orthorhombic EuZnCuGa$_2$ (#24) by DFT (r2SCAN) (remark: doubtful) → energy relative to the composition-weighted average of EuCu$_2$Ga$_2$ and EuZn$_2$Ga$_2$ in their P4/nmm forms -2.203 meV per atom